{"compound": "amorphous InGaZnO4 (cooled at 270 K/ps)", "system": "O atom (bonded to 3 Ga; 1.82 Å from the defect) at interstitial H (charge -1; as a hydroxyl; nearest metals Ga at 2.2 Å, Ga at 2.3 Å, Ga at 2.6 Å, Zn at 2.7 Å and Ga at 2.8 Å)", "method": "LAK on r2SCAN geometries", "remark": "such values missed their lab check; a learned potential made the glass; metals trap two of the electrons, and in HSE06 such forms are almost never as stable as charge +1; includes a lasting rearrangement of the glass", "C_Q(¹⁷O) [MHz]": 4.06}